Simulation summary

- gaseous ZrI, name: zirconium monoiodide: PBE0-D3(BJ)//ωB97X-D3(BJ) (remark: a ground state's spin is unsure) vertical ionization potential 6.55 eV
- single Rh atom adsorbed on Mo(110) precovered with a (2×1) half monolayer of O in threefold hollows: rev-vdW-DF2 (remark: the same calculation in r2SCAN+rVV10 missed its lab check on metal adatoms; the adatom is metastable, as it's lower once it enters or rearranges the surface) E_b of the adatom relative to the free atom (negative = bound) -5.139 eV
- reaction Rh(cod)(Cp)* → Rh(cyclo[CH2CH2CHCHCH2CHCHCH])(Cp)* + H* on Rh(111) precovered with 1.3 (Cp) per nm², 1.57 nm² cell, cod: 1,5-cyclooctadiene: RPBE//rev-vdW-DF2 (remark: any barrier to entering the layer is left out) apparent activation energy relative to the gas-phase reactant 1.44 eV
- the aqueous cleavage of the Si-H bond of Si(OH)2F-H by OH⁻, 3 further explicit waters, etchant at 1 mol/L, associative path: ωB97M-V/SMD//B3LYP-D4 (remark: this method missed its lab check) electronic energy change from the isolated reactants to the product complex -148.9 kJ/mol